At the HSE level, the Sb 3d5/2 core level of In8SbAs7 (space group F-43m) shows an EB referred to the Fermi level of 524.48 eV.
According to r²SCAN, the V 2p XPS peak of Sb2V (space group #140) (reference: vanadium, in space group 229) has an EB referred to the Fermi level of 511.84 eV and a final-state relaxation component of ΔBE of -0.70 eV.
At the HSE level, the P 2p3/2 XPS peak of rock-salt LaP shows an EB referred to the Fermi level of 126.76 eV.